Ta2Be2C3 [R-3m] by r2SCAN => D_calc 10.57 g/cm^3, energy above the convex hull of competing phases 24 meV per atom, cohesive energy Ec 7.11 eV per atom, density of states at the Fermi energy 0.16 per eV per atom
TmMg5Ir4 [P4/m] by r2SCAN => D_calc 10.69 g/cm^3, density of states at the Fermi energy 0.309 per eV per atom
K2NaRhF6 [Cc] by r2SCAN => D_calc 3.39 g/cm^3, energy above the convex hull of competing phases 76 meV per atom, cohesive energy Ec 3.92 eV per atom; vs measured: K2NaRhF6 (elpasolite, Fm-3m): density 3.57 g/cm³ (powder)
ordered MnI1.5Br0.5 [P3m1] by r2SCAN+rVV10 => D_calc 4.98 g/cm^3, energy above the convex hull of competing phases 13 meV per atom, cohesive energy Ec 3.03 eV per atom